Formula; Case; Theory; Remark; Result
amorphous In-Ga-Zn oxide (In:Ga:Zn = 5:1:3); O atom (neighbours In at 2.11 Å (which has 6 O), In at 2.21 Å (6 O), In at 2.37 Å (6 O), In at 2.38 Å (5 O)), defect-free, quenched sample 2, 1 eV broadening, energy scale calibrated to ZnO's measured peak; r2SCAN with half a core hole; "such values missed their lab check; a learned potential made the glass"; "O K-edge absorption onset at a cross section of 0.25 Mb 531.06 eV; intensity-weighted mean energy of the O K-edge absorption (528–548 eV) 537.65 eV; O K-edge XANES peak energy (peak 1 of 2) 532.9 eV; hν at the 2nd of 2 O K-edge absorption maxima 537.9 eV"
the reaction Ru(acac)2* → Ru(acac)* + acac* on Ru(0001); acac: acetylacetonate; r2SCAN+rVV10//rev-vdW-DF2; the same calculation in rev-vdW-DF2 missed its lab check; transition-state energy relative to the adsorbed reactant 0.91 eV
the gas-phase dissociative electron attachment e⁻ + SnMe2Br → SnMe2 + Br⁻; -; B2GP-PLYP-D3(BJ)//ωB97X-D3(BJ); not checked against measurements; 0 K thermochemical threshold energy -0.80 eV
amorphous Ga-Zn oxide (Ga:Zn = 5:1); "O atom (bonded to 2 Ga and 1 Zn; 3.17 Å from the defect) at an O vacancy holding two H (charge +2; as one H on metal and a hydroxyl; the missing O was bonded to 2 Ga and 2 Zn; nearest metals Ga at 1.8 Å, Zn at 2.2 Å, Ga at 2.3 Å, Zn at 2.5 Å and Ga at 3.2 Å)"; DFT (r2SCAN); "not checked against measurements; a learned potential made the glass; without the cell's charged background, about 0.2 eV higher per unit of positive charge; with the core hole its sign may differ"; "initial-state O 1s core-level shift (CLS) from the mean O binding energy in the defect-free film -0.18 eV; initial-state O 1s core-level shift (CLS) from the same atom's binding energy in the pristine structure 0.28 eV"